r²SCAN on HSE06 geometries run on alpha-Al₂O₃ (space group R3̄c, rhombohedral), complex of Ge replacing Al and Ga replacing Al, charge 0, spin 1/2, about C3 symmetry, nucleus: O with 2 Al at 1.84 to 1.85 Å, 1 Ga at 2.05 Å and 1 Ge at 2.12 Å, 2.12 Å from the atom with the most spin, mean of 3 alike (remark: this charge is never the stable one; in a test radical the isotropic part was over 25% off the all-electron value) finished: a_iso(¹⁷O) = -60.4 MHz, ¹⁷O dipolar hyperfine coupling T (A∥ = a_iso + 2T) = -10.4 MHz